[DFT-PBE] Cu2Sb-type manganese aluminum germanide(100), 5.8 Å thin film: near-Fermi-level density of states (DOS, window half-width ≈ 0.2 eV) = 0.798 states/eV per atom, near-EF spin polarization = -22.49 %, highest spin moment of any atom = 2.789 μ_B
[PW91] CsCl-type iron monoaluminide(110), 4.0 Å thin film: near-Fermi-level density of states (DOS, window half-width ≈ 0.2 eV) = 1.017 states/eV per atom, near-EF spin polarization = -49.74 %, highest spin moment of any atom = 2.002 μ_B
[DFT-PBEsol] TiTaSi4 (F222), (110) surface, 8.3 Å film: near-Fermi-level density of states (DOS, window half-width ≈ 0.2 eV) = 0.547 states/eV per atom
[DFT (r2SCAN)] molybdenum, (110) slab, approximately 9 Å thick, with Ta on the outermost Mo sites: near-Fermi-level density of states (DOS, window half-width ≈ 0.2 eV) = 0.638 states/eV per atom
[DFT-PBEsol] tetragonal NiCoCaAs2(100) (I-4m2, no. 119), 4.0 Å thin film: near-Fermi-level density of states (DOS, window half-width ≈ 0.2 eV) = 0.647 states/eV per atom
[DFT (LDA)] D022-Ga3Ti: near-Fermi-level density of states (DOS, window half-width ≈ 0.2 eV) = 0.367 states/eV per atom, avg. Fermi velocity vF = 5.419 10⁵ m/s
[DFT-PBE] monoclinic Re2SiGe(100) (P2_1, no. 4), 4.9 Å thin film: near-Fermi-level density of states (DOS, window half-width ≈ 0.2 eV) = 0.744 states/eV per atom
[r2SCAN+D3(BJ)+SOC] rock-salt lutetium monosulfide(001) (Fm-3m, no. 225), 13.3 Å thin film: near-Fermi-level density of states (DOS, window half-width ≈ 0.2 eV) = 0.357 states/eV per atom
[DFT-PBEsol] monoclinic Al4Ni3(001) (C2/m, no. 12), 13.6 Å thin film: near-Fermi-level density of states (DOS, window half-width ≈ 0.2 eV) = 0.530 states/eV per atom
[DFT (LDA)] ZnTi2, (001) slab, approximately 11 Å thick, with Zr on the outermost Ti sites: near-Fermi-level density of states (DOS, window half-width ≈ 0.2 eV) = 0.982 states/eV per atom
[rev-vdW-DF2] orthorhombic W2GeSi3 (Amm2, no. 38) (remark: doubtful): near-Fermi-level density of states (DOS, window half-width ≈ 0.2 eV) = 0.125 states/eV per atom
[DFT (r2SCAN)] cubic barium metal(111) (Fm-3m, no. 225), 3.6 Å thin film: near-Fermi-level density of states (DOS, window half-width ≈ 0.2 eV) = 4.675 states/eV per atom
[DFT (LDA)] rhombohedral Sb (R-3m), (0001) surface, 14.7 Å film: near-Fermi-level density of states (DOS, window half-width ≈ 0.2 eV) = 0.131 states/eV per atom
[DFT-PBEsol] tetragonal CrNbC(100) (P4/nmm, no. 129), 6.2 Å thin film: near-Fermi-level density of states (DOS, window half-width ≈ 0.2 eV) = 0.701 states/eV per atom, near-EF spin polarization = 1.25 %, highest spin moment of any atom = 0.900 μ_B
[DFT (r2SCAN)] CuAl2-type NiTa2(101) (I4/mcm, no. 140), 7.7 Å thin film: near-Fermi-level density of states (DOS, window half-width ≈ 0.2 eV) = 1.109 states/eV per atom
[DFT (LDA)] trigonal Ge2SiC(11-20) (P3m1, no. 156), 3.5 Å thin film: near-Fermi-level density of states (DOS, window half-width ≈ 0.2 eV) = 0.117 states/eV per atom
[WC] orthorhombic Mo2Ta(001) (Cmcm, no. 63), 6.7 Å thin film (remark: doubtful): near-Fermi-level density of states (DOS, window half-width ≈ 0.2 eV) = 1.104 states/eV per atom
[DFT-PBE] ScMnNi2P2 (Pmc21), (010) surface, 13.7 Å film: near-Fermi-level density of states (DOS, window half-width ≈ 0.2 eV) = 0.658 states/eV per atom, near-EF spin polarization = -9.83 %, highest spin moment of any atom = 3.004 μ_B
[DFT-PBE] PdPtTe2 (C2/m), (001) surface, 20.3 Å film: near-Fermi-level density of states (DOS, window half-width ≈ 0.2 eV) = 0.555 states/eV per atom
[AM05] orthorhombic VTiSi4(110) (F222, no. 22), 6.0 Å thin film: near-Fermi-level density of states (DOS, window half-width ≈ 0.2 eV) = 0.820 states/eV per atom
[DFT (LDA)] monoclinic MgLi4(100) (C2/m, no. 12), 13.7 Å thin film: near-Fermi-level density of states (DOS, window half-width ≈ 0.2 eV) = 0.518 states/eV per atom
[DFT (r2SCAN)] rhombohedral Ge2Si3C3Sn2 (R3m, no. 160): near-Fermi-level density of states (DOS, window half-width ≈ 0.2 eV) = 0.093 states/eV per atom
[PW91] ScHf3 (P63/mmc): near-Fermi-level density of states (DOS, window half-width ≈ 0.2 eV) = 0.738 states/eV per atom
[DFT (LDA)] Zr2Si (I4/mcm), (101) surface, 8.2 Å film: near-Fermi-level density of states (DOS, window half-width ≈ 0.2 eV) = 0.872 states/eV per atom